Simulation summary

Crystal & Case & Method & Remark & H–In stretching force constant for the nearest In atom [eV/Å²] & Radial H–In force constant k$_{r}$ (2nd closest neighbouring In atom) [eV/Å²] & H–In bond-stretching force constant k (3rd closest In atom) [eV/Å²] & Bond-stretching force constant k between H and its 4th closest In atom [eV/Å²] \\
\hline
bixbyite indium oxide & substitutional H impurity at the O site, charge state +1 & DFT-HSE06 & rough, as an atom is too loosely held to be harmonic & 0.8 & -0.3 & -0.5 & -0.9 \\